CaMn2Cm2Ti2O12 [P1] / r2SCAN+U / ⟨V_Bader⟩(Ca): 10.9 Å3 / ⟨V_Bader⟩(Mn): 6.5 Å3 / mean atomic basin volume of curium from Bader analysis: 15.9 Å3 / ⟨V_Bader⟩(Ti): 6.7 Å3 / ⟨V_Bader⟩(O): 12.2 Å3
V4O5(AsO4)2 [P1] / r2SCAN / B_0: 110 GPa
C18H13BF2N2O3 [P-1] / r2SCAN+rVV10 shifted to the HSE06 gap / theoretical absorption edge offset above E_g: 0.01 eV / direct absorption edge (α = 10 μm⁻¹): 2.13 eV / α_direct at λ = 589 nm: 0.00 per μm / photovoltaic efficiency limit of a 0.5 μm film from direct optical transitions: 19.3 %
ZrRuGe2 [Pbam] / r2SCAN / formation enthalpy: -0.66 eV atom⁻¹
C36 Laves phase TiCr2 / r2SCAN / ⟨V_Bader⟩(Ti): 10.4 Å3 / ⟨V_Bader⟩(Cr): 14.6 Å3
LaSnSb2 [P4/mmm] / r2SCAN+rVV10 / lightness (L*): 83 / CIELAB a* (+ red, − green): 0.00 / CIELAB b* (+ yellow, − blue): 0.00 / C* value in CIELAB color space: 0.00
C9H9NO3S [P-1] / r2SCAN+rVV10 / density of states effective mass for electrons: 7.3 mₑ / effective DOS N_c (T = 300 K): 5e+20 per cm³ / E_CB2 − E_CB1: 0.45 eV / hole mass: 13 mₑ / valence band DOS mass: 10 mₑ / effective density of states in the valence band at room temperature: 8.3e+20 per cm³
Sr4AgIn3 [P4/mmm] / r2SCAN / shortest Sr–Ag distance: 3.43 Å / shortest Sr–In distance: 3.49 Å
PrAuSb2 [P4/nmm] / r2SCAN+rVV10 / single-crystal elastic constant C11: 129 GPa / single-crystal elastic constant C12: 55.9 GPa / single-crystal elastic constant C13: 58.9 GPa / single-crystal elastic constant C33: 97.7 GPa / single-crystal elastic constant C44: 32.0 GPa / single-crystal elastic constant C66: 47.6 GPa
CaSF [Cmce] / r2SCAN / density of states effective mass for electrons: 9.1 mₑ / effective DOS N_c (T = 300 K): 6.9e+20 per cm³ / E_CB2 − E_CB1: 0.00 eV / hole mass: 0.64 mₑ / valence band DOS mass: 1.5 mₑ / effective density of states in the valence band at room temperature: 4.7e+19 per cm³
Sc3GaO [C2/m] / r2SCAN / interband contribution to ε_2 at 3 eV: 9.9 / interband contribution to ε_2 at 5 eV: 5.7
Ba2CeThO6 [P2_1/c] / r2SCAN shifted to the HSE06 gap+SOC / refractive index n for 589 nm light polarised normal to (001): 2.02 / refractive index n_b at 589 nm: 2.02 / refractive index for 589 nm light polarised parallel to the a-axis: 2.04
CrRh [C2/m] / r2SCAN / average net Bader charge per Cr atom: 0.70 e / average net Bader charge per Rh atom: -0.70 e
SrPdP [P6_3/mmc] / r2SCAN / interband contribution to ε_2 at 0.5 eV: 0.22 / interband contribution to ε_2 at 0.75 eV: 4.3 / interband contribution to ε_2 at 1 eV: 23 / interband contribution to ε_2 at 1.25 eV: 5.5 / interband contribution to ε_2 at 1.5 eV: 2.9 / interband contribution to ε_2 at 2 eV: 10
Zr3NiRh2Zn3 [P-62m] / r2SCAN / magnitude of the Ni quadrupole coupling constant: 3.06 MHz / highest NQR transition frequency for Ni: 1.53 MHz / rhodium electric field gradient (V_zz): 11.9 ×10²¹ V/m² / EFG asymmetry parameter η at the Rh site: 0.00 / zinc electric field gradient (V_zz): 0.56 ×10²¹ V/m² / EFG asymmetry parameter η at the Zn site: 0.39
Ba5Pt5Zn2 [C2/m] / r2SCAN / electronic density of states at the Fermi level N(E_F): 0.24 per eV per atom